Within DFT (r2SCAN), VGeS₄ (space group I4₁md) is found to have an average DOS within approximately ±0.4 eV of the Fermi level of 0.424 states/eV per atom and a largest normal-mode wavenumber at the simulation cell's Brillouin-zone center of 416.4 cm^-1.

Within SCAN+rVV10, TaPd₂Al (space group P4/mmm) is found to have an average DOS within approximately ±0.4 eV of the Fermi level of 0.554 states/eV per atom.

Within DFT (r2SCAN), W3RuCN (space group C2) is found to have an average DOS within approximately ±0.4 eV of the Fermi level of 0.474 states/eV per atom and a largest normal-mode wavenumber at the simulation cell's Brillouin-zone center of 766.9 cm^-1.

Within r2SCAN+SOC, SrMg2PtPb (space group Fmm2) is found to have an average DOS within approximately ±0.4 eV of the Fermi level of 0.516 states/eV per atom.

CoGe (cobalt monogermanide) (space group Pnma) (lattice parameters set to CoSi values) was studied in PBEsol+SOC, where its average DOS within approximately ±0.4 eV of the Fermi level equals 0.586 states/eV per atom, its maximum local spin moment equals 0.113 μB and its max. abs. orbital moment on a single atom equals 0.005 μB.

WC-type NbN (space group P-6m2) was studied in rMS-RPBEl, where its average DOS within approximately ±0.4 eV of the Fermi level equals 0.144 states/eV per atom.

Within DFT (r2SCAN), alpha-zirconium is found to have an average DOS within approximately ±0.4 eV of the Fermi level of 1.024 states/eV per atom, a Drude plasma energy ħω_p averaged over directions of 4.056 eV, an ab-plane unscreened plasma frequency of 3.935 eV, a Drude ħω_p (c-axis component) of 4.288 eV, an orientation-averaged ρλ product of 14.69 10⁻¹⁶ Ω m² and a resistivity–mean free path product in the basal plane of 16.64 10⁻¹⁶ Ω m².

Y2RuNi (space group P4/mmm) was studied in optB88-vdW, where its average DOS within approximately ±0.4 eV of the Fermi level equals 0.483 states/eV per atom.

Nb₅Ge (space group Cmmm) was studied in DFT (LDA), where its average DOS within approximately ±0.4 eV of the Fermi level equals 0.884 states/eV per atom.

InTaTe₄ (space group P2/c) was studied in AM05, where its average DOS within approximately ±0.4 eV of the Fermi level equals 0.492 states/eV per atom.

Within BEEF-vdW, Mo₂RuIr₅Al₄ (space group I4/mmm) (-1.6% [100] uniaxial strain) is found to have an average DOS within approximately ±0.4 eV of the Fermi level of 0.332 states/eV per atom.

Within hybrid DFT (HSE06), YNi (space group P21/m) (remark: doubtful: it relaxed to a cell whose proportions differ from the given one's by over 8%) is found to have an average DOS within approximately ±0.4 eV of the Fermi level of 0.568 states/eV per atom and a largest normal-mode wavenumber at the simulation cell's Brillouin-zone center of 177.1 cm^-1.